crystal  space group  system  theory  remark  average DOS within approximately ±0.4 eV of the Fermi level [states/eV per atom]
Y2Rh3PdIn2  P3m1  neutral In on the Y site (next to 6 In, 3 Pd and 5 Rh), 32-atom cell  GGA-PBEsol  -  0.613
CaYPd6  P4/mmm  neutral Y on the Pd site (next to 4 Ca and 8 Pd), 32-atom cell  HSE  -  0.255
Nb3B2  P4/mbm  Cu-on-Nb substitution (12-fold site), 1 in 18  LDA  -  0.356
CoAuIn3  P3m1  neutral missing Co atom, 30-atom cell  GGA-PBEsol  doubtful: the average over energy may be far from the value at the Fermi level itself, and can even change the other way  0.401
YRhSb  F-43m  Lu-on-Y substitution, 1 in 8  HSE  -  0.693
6R-tantalum disulphide  -  Lu-on-Ta substitution (site 1 of 2), 1 in 8  r2SCAN+SOC  -  0.411
Y7Pd2Se2  Imm2  neutral missing Pd atom, 33-atom cell  HSE  -  0.694
La4Ge3  I-43d  -  BLYP  doubtful  0.528